{"compound": "stannite ZnCu2SiTe4", "measured": "band gap 1.47 eV (tetragonal)", "method": "SOGGA11", "theoretical maximum bandgap in the neighbourhood of the Fermi energy [eV]": 0.266, "theoretical E_gap (HOMO-LUMO) [eV]": 0.266}
{"compound": "orthorhombic CsO", "space_group": "Cmce", "system": "(110) surface plane, thickness t = 15.9 Å", "method": "r2SCAN", "theoretical energy gap [eV]": 1.59}
{"compound": "cubic Pt2ScY", "space_group": "Fm-3m", "method": "r2SCAN", "near-Fermi-level density of states (DOS, window half-width ≈ 0.2 eV) [states/eV per atom]": 0.548, "⟨vF⟩ [10⁵ m/s]": 7.537}
{"compound": "rhombohedral ZrCaP2", "space_group": "R3m", "method": "PET-OMAD-S (machine-learned potential)", "remark": "without LO-TO splitting", "highest Γ-point phonon frequency [1/cm]": 329}